Calculated properties

At the CCSD(T)//ωB97X-D3(BJ) level, the gas-phase dissociation CH2Ph → Ph + CH2 (parent molecule: benzyl radical) (remark: not checked against measurements) shows a bond dissociation energy at 0 K of 5.23 eV.
At the r²SCAN + Landauer transport level, B impurity at the hcp Ru (10-11)[1-210] symmetric tilt GB (solute in interstitial positions, 7.6 per nm² of boundary area) (remark: this method missed its lab check on pure metals' clean boundaries; the solute changed the boundary's structure; may not be converged) shows a specific resistance added to the clean boundary's of 0.254 fΩ m², a specific resistance of 0.539 fΩ m², a mean electron reflection probability of 46.6 % and a Landauer conductance per area of 0.8658 ×10¹⁵ S/m².
According to RPBE//rev-vdW-DF2, the reaction 5 Ni(EtCp)2(g) + 3 AlI3(g) → Ni5Al3(s) + 10 cyclo[C(CHCH3)CHCHCHCH](g) + 5 H2(g) + 9/2 I2(g) (remark: this method missed its lab check, putting depositions too far uphill) has an electronic reaction energy of 9.30 eV, a reaction free energy with each gas at 1 bar (200 °C) of 0.23 eV, a reaction free energy with each gas at 1 bar (300 °C) of -1.34 eV and a reaction free energy with each gas at 1 bar (400 °C) of -2.93 eV.
At the PBEsol level, the band of the bend of OH bonded to Hf (2 modes per cell) at the reacting site before the step Hf-O-H* + SiH3(NiPr2) → Hf-O-SiH3* + HNiPr2 (earlier: HfCl4 binds at O-H and loses Cl as HCl, then H2O replaces the grafted group's Cl with OH, releasing HCl (three times)) on α-cristobalite SiO2(101) slab bearing 4.9 single silanols (≡Si-OH) per square nanometer of surface (in-plane cell area of 1.6 nm²) (remark: not checked against measurements; less sure, as it couples to atoms that were held) shows an infrared intensity (per cell, field normal to the surface) of 3.7 km/mol.
At the optB88-vdW//rev-vdW-DF2 level, CH3 adsorbed on Al-terminated θ-CuAl2(001) precovered with 2.2 acac per nm² (1.83 nm² cell, acac: acetylacetonate) (remark: the same calculation in rev-vdW-DF2 missed its lab check on clean surfaces; the surface itself rearranges; the layer rearranges into a higher form than its reference, and a lower one may exist; the layer has a lower arrangement that the search missed) shows an adsorption energy (negative if bound) of -2.30 eV.
According to harmonic transition-state theory on rev-vdW-DF2, the reaction SiH3CH3* → CH3* + SiH3* on Si-terminated NiSi2(111) (remark: this method missed its lab check on barriers) has a log10 of the forward rate constant in s⁻¹ (200 °C) of -5.0, a log10 of the forward rate constant in s⁻¹ (300 °C) of -2.1, a log10 of the forward rate constant in s⁻¹ (400 °C) of 0.0, a log10 of the backward rate constant in s⁻¹ (300 °C, per site at unit coverages) of -8.9 and a log10 of the reaction probability per collision from the gas (300 °C) of -14.7.
At the ωB97X-D3(BJ) level, the activated complex through which SiF4 and BH3 exchange ligands in the gas phase to form SiHF3 and BH2F (S = 0 pathway) shows a magnitude of the imaginary frequency of 119 cm-1, a Si-B distance (additional bond between the two reactants) of 2.30 Å, a Si-B Mayer bond order (additional bond between the two reactants) of 0.22 and a total Hirshfeld charge on the first reactant's atoms of 0.02 e.
At the HSE06 level, a pair made of Ga at a substitutional site and a Fe interstitial in Si (charge 0, spin 3/2, about C3v symmetry, nucleus: Si with 4 Si at 2.34 to 2.39 Å and 1 Fe at 2.45 Å, 2.45 Å from the atom with the most spin, mean of 3 alike) shows a net spin on the atom (in its Voronoi cell) of 0.032 electrons, a net s spin on the atom (in its PAW sphere) of 0.001 electrons, a net p spin on the atom (in its PAW sphere) of 0.017 electrons and a net d spin on the atom (in its PAW sphere) of -0.003 electrons.
According to PBEsol, AlRu (space group Pm-3m) (uniaxial strain ⊥ (111), zero transverse strain) (remark: not checked against measurements; in r2SCAN an instability sets in before the peak) has an ideal strength in uniaxial strain (first peak of the true stress) of 33.0 GPa and an engineering tensile strain at the peak stress of 33 %.
At the r²SCAN-D4//ωB97X-D3(BJ) level, the gas-phase dissociative electron attachment e⁻ + As(NMe2) → As⁻ + NMe2 (remark: not checked against measurements; a ground state's spin is unsure) shows a thermochemical threshold energy at 0 K of 1.30 eV.
According to RPBE, TaLiO3 (space group R3c) (LiNbO3 prototype, [10-11] tensile loading, all other stresses zero) (remark: the same calculation in r2SCAN missed its lab check; the structure may change to another form before the highest stress; the functionals may not fail in the same way; in r2SCAN an instability sets in before the peak) has an ideal tensile strength (first peak of the true stress) of 9.46 GPa.
At the r2SCAN level, a single O2 molecule in an interstitial position in amorphous 1:2 Ga-Zn oxide (void-adjacent site where it sits as triplet O2 in charge state 0, neither O bonded to a metal, EF at the CBM, relative to O2 gas) (remark: a learned potential made the glass; not checked against measurements, and a related check on crystals missed; without dispersion; one site in one model) shows a formation energy (charge 0) of -0.04 eV.
At the PBEsol level, AuLa2P2O (space group C2/m) (r2SCAN-relaxed structure, b < c < a) (remark: its Fermi surface is small, so slight doping could change this greatly; it has a gap, or nearly one, in some functional, so may be no metal) shows a product ρλ of resistivity and mean free path (constant mean free path, from the conductivity's mean over directions) of 157 ×10⁻¹⁶ Ω m².
At the r²SCAN (VASP) level, Zn on Al's site at the intrinsic stacking fault on (111) in Al (space group Fm-3m) (remark: not checked against measurements) shows a segregation energy (on the site nearest the fault plane, negative if bound) of 0.007 eV and a segregation energy (on the lowest site near the fault, negative if bound) of -0.005 eV.
According to CCSD(T)//ωB97X-D3(BJ), the gas-phase dissociation Si(allyl)H3 → SiH3 + allyl (remark: not checked against measurements) has a bond dissociation energy at 0 K of 3.06 eV.
According to r²SCAN+rVV10, one Zn atom on free-standing pristine monolayer 1H-WSe2 (remark: this method missed its lab check) has a binding energy (at its deepest site, against the free atom, positive if bound) of 0.18 eV, an energy relative to the free atom (at the transition state for passing through) of 3.87 eV, an energy relative to bulk Zn (at its deepest site) of 1.50 eV and an energy relative to bulk Zn (at the transition state for passing through) of 5.56 eV.
According to RPBE//rev-vdW-DF2, AlClI3 surface species on an Al3Ta(110) slab with aluminum termination (remark: the same calculation in rev-vdW-DF2 missed its lab check; a bond is so stretched that an adsorbate may be little more than its pieces) has a formation energy (against Al(s), HCl(g), HI(g) and H2(g)) of -4.82 eV.
At the transition-state theory on r²SCAN+rVV10 level, the reaction Mo(MeCp)(CO)2(NO) → Mo(MeCp)(CO)(NO)* + CO (Mo(MeCp)(CO)2(NO) = dicarbonyl(methylcyclopentadienyl)(nitrosyl)molybdenum) at a full inhibitor layer of acetic acid (bound by AcOH + NH2* → C2H3O2* + NH3; 4.3 per nm²), less one molecule per cell, on amorphous Si3N4 with 4.3 NH2 and 4.3 NH per nm² (1.16 nm² cell, gas at 10 Pa) (remark: not checked against measurements; its edge-sharing tetrahedra may be unusually reactive; one patch of a glass that a learned potential made; the slab has a lower form; with estimated vibrations) shows a log10 of the prefactor of the reaction from the adsorbed state in s⁻¹ (250 °C) of 12.1 and a log10 of the rate constant of the reaction from the adsorbed state in s⁻¹ (250 °C) of -5.4.
At the r2SCAN level, In at the coincidence interface of Cu(111) with N-terminated TiN(111) (substituting for Cu 0.8 Å from the interface plane, one solute atom per 0.66 nm², matched at 4:3 surface cells, rotated by 30°, TiN strained by -2.4% and -2.4%) (remark: not checked against measurements; an idealized interface, with no sites tried inside the TiN) shows a segregation energy from a substitutional site in bulk Cu (negative if bound) of 0.29 eV.
At the r2SCAN level, a pair of substitutional titanium (replacing molybdenum) and interstitial carbon atoms in Mo (space group Im-3m) (separated by 1.93 Å, 4 host atoms adjacent to both, 5 Mo around C, 108-site supercell) shows a change in the relaxation volume on pairing of -0.9 Å³, a largest displacement of a host atom of 0.35 Å, a Bader charge of Ti of 1.25 e, a shortest Ti-Mo distance of 2.61 Å, a displacement of Ti off the lattice site of 0.37 Å and a Bader charge of C of -1.55 e.
At the r²SCAN+rVV10//rev-vdW-DF2 level, the reaction CH3C(CH)O* → CH3CCH* + O* on Ni/Si-terminated NiSi(111) (remark: not checked against measurements) shows a reaction energy (each species adsorbed separately) of -0.90 eV.
At the r²SCAN with semicore states level, an In atom (bonded to 5 O at 2.07 to 2.29 Å) (the higher in coupling of 2 such) in amorphous In-Ga oxide (In:Ga = 3:1) (defect-free, quenched sample 2) (remark: such values missed their lab check, which had only other elements; a learned potential made the glass) shows a quadrupole coupling C_Q of ¹¹⁵In of 243 MHz.
At the B2GP-PLYP-D3(BJ)//ωB97X-D3(BJ) level, the gas-phase dissociation ZnMe(NCO) → ZnMe + NCO (remark: not checked against measurements) shows a bond dissociation energy at 0 K of 4.71 eV.
According to PBEsol on HSE06 geometries, a vacancy of Si in 4H-SiC (space group P63mc) (4H polytype, charge -3, spin 1/2, on the quasi-cubic site of Si, about Cs symmetry, nucleus: C with 3 Si at 1.83 to 1.84 Å, with the most spin) (remark: a mean over unlike nuclei or directions) has an isotropic ¹³C hyperfine coupling a of 74.9 MHz, an axial ¹³C hyperfine coupling b (A∥ = a + 2b) of 44.2 MHz and a net spin on the atom (in its Voronoi cell) of 0.507 electrons.